DFT results

Cd2MgZn3O6 [Cm] by CAM-B3LYP -> theoretical energy gap 5.38 eV
SnBe2SiAs4 [I-4], substitutional Ga on the Be site (site 2 of 2), 1 in 10 by hybrid DFT (HSE06) -> theoretical largest spacing between adjacent energy levels near the Fermi level 1.296 eV, theoretical electronic gap between occupied and empty levels 0.000 eV
Al3N2As [I-4m2], under -0.75% of biaxial strain in the (001) plane (on the ordered crystal's own axes) by optPBE-vdW -> density of states N(E) averaged over approximately E_F ± 0.4 eV 0.125 states/eV per atom
high-temperature hexagonal Al2BaO4, substitutional Sc on the Al site, 1 in 12 by DFT (r2SCAN) -> theoretical largest spacing between adjacent energy levels near the Fermi level 4.433 eV, theoretical electronic gap between occupied and empty levels 4.433 eV [experiment: undoped Al2BaO4 (P63): band gap 5.8 eV (approximate)]
SnAgBaNaSe4(100) slab [I-4], 11.1 Å film by DFT (PBEsol) -> electron affinity (EA) 4.18 eV
Si35C34O [P3] by CAM-B3LYP (remark: doubtful) -> theoretical electronic gap between occupied and empty levels 2.738 eV
CdTlSb, (010) slab, about 10 Å thick, with In for the outermost Tl by hybrid DFT (HSE06) -> theoretical energy gap 0.35 eV
HfTa5Mo6 [Immm], (001) surface, 13.6 Å film by HSEsol -> vacuum work function 4.89 eV
ZnCd3SSe3 [Pm], neutral S on the Se site (site 3 of 3), 32-atom cell, from the pure elements by hybrid DFT (HSE06) -> formation energy E_f -0.11 eV
V3TiO8 [C222] by DFT (r2SCAN) -> theoretical energy gap 0.00 eV
Ni2Hf2Mg [P4/mbm] by DFT (r2SCAN) -> formation enthalpy -0.37 eV/atom
BeNa2GeSe4 [I-4], substitutional Al on the Ge site, 1 in 4 by DFT (r2SCAN) -> lattice parameter a 6.599 angstrom, unit-cell edge length c 8.811 angstrom, mean distance between the dopant and its 4 nearest neighbours 2.381 angstrom, lattice volume change on a per-atom basis -0.821 %